First-principles data

When two parallel MoSi₂N₄ layers sliding from AbBcBbA BcCaCcB to AbBcBbA CaAbAaC registry (biaxial strain of -4%, stacking sequence read from the bottom up, capital letters denote anions) is calculated with rev-vdW-DF2 (remark: not checked against measurements), the lattice constant (fixed at the monolayer value under this strain) is 2.787 Å, the change in the electrostatic potential discontinuity, top-side minus bottom-side vacuum is -170.5 mV, the 2D ferroelectric polarization (half the magnitude of the out-of-plane dipole change per area on switching) is 0.755 pC/m, the maximum interfacial shear stress between the sliding layers is 382 MPa, the C11 (2D, monolayer) is 674.5 N/m and the C12 (2D, monolayer) is 230.2 N/m.

We ran harmonic transition-state theory on rev-vdW-DF2 on the reaction Mo((CH3)3CN)2(N(CH3)2)2* → Mo((CH3)3CN)(N(CH3)2)2* + (CH3)3CN* on Mo(321) precovered with 5.4 CH3 per nm² (1.67 nm² cell) (remark: this method missed its lab check on clean surfaces' barriers; the barrier may be far too high, as the path may not begin at the reactant's lowest pose; the layer rearranges into a higher form than its reference, and a lower one may exist; the search may have missed a lower arrangement of the layer; no saddle was found on the path; may be too fast, as any rise to the separated fragments isn't counted) and found that its log10 of the reactive sticking coefficient at 300 °C, neglecting site blocking by the layer is -4.0.

We ran transition-state theory on HSE06-D3(BJ)//r2SCAN+rVV10 on the etch step CHF3(g) → CF2 (near the surface, with no covalent bond to it) + F (on 2 Ga) + H (on 1 O) (CHF3 breaking its C-F bond) on bare β-Ga2O3(010) (1.37 nm² cell) (remark: not checked against measurements; other bonds change too; the surface is metastable, as it has a lower form) and found that its common logarithm of the rate in s⁻¹ per empty site for crossing the barrier from the gas at 1 Torr and 25 °C is -3.0, its common logarithm of the rate in s⁻¹ per empty site for crossing the barrier from the gas at 1 Torr and 250 °C is -1.0, its common logarithm of the rate in s⁻¹ per empty site for crossing the barrier from the gas at 1 Torr and 600 °C is 0.3, its log10 of the forward rate constant (s⁻¹) at 25 °C, starting from the adsorbed reactant is -0.4, its log10 of the forward rate constant (s⁻¹) at 250 °C, starting from the adsorbed reactant is 5.2 and its log10 of the forward rate constant (s⁻¹) at 600 °C, starting from the adsorbed reactant is 8.2.

When SrO-terminated tetragonal SrTiO₃(001), hydroxylated and reconstructed, with bridging OH (two Sr each) and lattice OH, plus 3.3 adsorbed HF per nm² (cell area 1.21 nm²) is calculated with r2SCAN+rVV10, the mean Bader charge of added F bonded to 2 Sr is -0.85 e and the ⟨d(F–Sr)⟩ for added F bonded to 2 Sr is 2.550 Å.

When an anatase cell of 16 TiO₂ units with indium replacing 1 of the titanium atoms and 1 Li in the interstices (energetically preferred among sampled configurations, mechanically free, P1 structure, axes a ≤ b of the anatase parent cell) is calculated with PBEsol (remark: not checked against measurements; functionals give different space groups; includes local shifts around the defects), the average polar shift of Ti in the a direction is 0.008 Å, the polar displacement parallel to b averaged over titanium sites is 0.006 Å and the polar displacement parallel to c averaged over titanium sites is 0.001 Å.

We ran r2SCAN+rVV10 on an unsupported orthorhombic GeO₂(100) film (α-PbO₂ type, Pbcn, 2 cation layers) (indices in the a, b, c = 4.3, 5.3, 4.8 Å setting, adsorbate-free) (remark: not checked against measurements; the film left that phase as it relaxed, and what it became depends on the search) and found that its surface excess stress per side of the slab, parallel to the 4.77 Å cell axis (negative if compressive) is -7.23 N/m, its excess stress per surface transverse to the 4.77 Å cell edge (positive values tensile) is -1.79 N/m and its magnitude of the excess stress σxy per face (x along the 4.77 Å cell edge) is 0.00 N/m.

We ran r2SCAN on r2SCAN+rVV10 geometries on intact adsorbed C2H2 on 1 ML H(fcc)/Ru(0001) (coverage = 0.99/nm2) (remark: at best metastable, as a reacted form is lower; a bond of the surface opens) and found that its Φ_(surface+adsorbate) is 4.53 eV.

We ran HSE06 on the (F_O–Ti_Hf) defect complex in monoclinic HfO₂ in P2₁/c (O site in a shell of 3 Hf, mean radius 2.08 Å, charge states +1 and 0 with net moments of 0 μB and 1 μB respectively, the 0 state being metastable) (remark: such energies were too low in their lab check) and found that its Eem for electron capture at q = +1 (vertical, if radiative) is 1.25 eV and its vertical absorption energy for exciting an electron from the defect at charge 0 to the conduction band is 3.44 eV.

We ran binary-encounter-Bethe (BEB) theory on G0W0 levels//ωB97X-D3(BJ) on gaseous TiMeF2 (name: difluoro(methyl)titanium) (remark: not checked against measurements) and found that its total electron-impact ionization cross section at the peak is 9.13 Å² and its electron energy at the ionization cross section maximum is 93 eV.

We ran HSE06 on Bi on Zn's site in zinc-blende ZnS in F-43m (with the pure elements as reservoirs) (remark: not checked against measurements) and found that its formation energy ΔEf with the Fermi level at the center of the bandgap is 3.16 eV, its most stable charge state with the Fermi level at midgap is 1 e, its formation energy (charge +1, Fermi level at VBM) is 1.47 eV, its formation energy (charge 0, Fermi level at VBM) is 3.91 eV and its formation energy (charge -1, Fermi level at VBM) is 6.99 eV.

We ran collision-limit rate theory on CCSD(T)//ωB97X-D3(BJ) on gas-phase SiHCl₃ activation by RhCl(CO)₂ through oxidative addition to yield RhH(SiCl₃)Cl(CO)₂ (remark: the same calculation in ωB97M-V missed its lab check on rates; no saddle was found, and the real rate may be far lower; may be far slower at low pressure) and found that its upper limit to log₁₀ k at 100 °C (high-pressure limit, k in cm³ molecule⁻¹ s⁻¹) is -9.6, its upper limit to log₁₀ k at 200 °C (high-pressure limit, k in cm³ molecule⁻¹ s⁻¹) is -9.6, its upper limit to log₁₀ k at 300 °C (high-pressure limit, k in cm³ molecule⁻¹ s⁻¹) is -9.5 and its upper limit to log₁₀ k at 400 °C (high-pressure limit, k in cm³ molecule⁻¹ s⁻¹) is -9.5.

When the O penetration TS at ZrSi₂(021) (Si-terminated) (axes c < a < b, the most weakly bound atom of an adsorbed layer of 9.8 O atoms/nm² (6 per cell), with the others left on the surface, between its most stable site on the surface and that up to 2.58 Å deep) is calculated with rev-vdW-DF2 (remark: magnetic, but relaxed without spin), the signed vertical distance of O above the clean slab's top atoms is -0.23 Å, the O–Si NN distance is 1.67 Å, the O–Zr NN distance is 2.04 Å, the shortest distance from this oxygen atom to another oxygen atom of the layer is 2.60 Å and the AIM atomic charge q_O is -1.40 e.

We ran DD-RSH-CAM on Taᵢ in MgAl₂O₄ spinel in Fd3̄m and found that its shortest Ta–O bond length, q = +5 is 1.89 Å, its shortest Ta–O bond length, q = +4 is 1.97 Å, its shortest Ta–O bond length, q = +3 is 2.03 Å, its shortest Ta–O bond length, q = +2 is 2.12 Å, its shortest Ta–O bond length, q = +1 is 1.87 Å and its shortest Ta–O bond length, q = 0 is 1.88 Å.

When F on O's site in theta-Al2O3 in C2/m (on the O site with 3 Al neighbours at a mean 1.79 Å, net spin 0 μB at charge +1 and 1 μB at charge 0, in a metastable form at charge +1) is calculated with DD-r2SCAN (remark: one charge is never the lowest (negative U); from an extrapolated curve; such barriers missed their lab check, and real ones can be far lower), the classical electron trapping barrier from configuration-coordinate potential energy curves, defect charge +1 before capture is 0.18 eV, the Marcus activation energy for electron capture by the defect in charge state +1 is 0.18 eV and the nonradiative hole capture barrier in the Marcus approximation, charge state 0 before capture is 1.56 eV.

We ran PBEsol ΔSCF on r2SCAN+rVV10 geometries on an In atom (in C2H6In; bonded to 2 C, and to 2 O of the surface) of the adsorbed product of the step O-H* + InMe3 → O-InMe2* + CH4 on (OH + H)/GaAs(110) (one Ga-OH bond per top Ga, one As-H bond per top As) (coverage = 0.74/nm2) (remark: its lab check passed, but had no case like this; the surface is metastable, as it has a lower form; its calibration, in a metal, may not carry over; the product may have lower forms) and found that its In 3d5/2 BE (vs. E_vac of the adsorbate-free surface, one-point calibration to experiment) is 448.81 eV.

When the recoil ejection of F from the surface of H/Si(110) (initially one H atop each surface Si) with 7.2 × 10¹⁴ cm⁻² of the H replaced by F (F coordinated to 1 Si of the surface, topmost atom 0.03 Å higher, F kicked straight out along the normal, lateral cell area 1.25 nm², 0 K) is calculated with RPBE on r2SCAN geometries (remark: the same calculation in r2SCAN missed its lab check on differences between elements' cohesive energies), the vertical dissociation energy for removing a neutral fluorine atom at fixed geometry is 5.41 eV.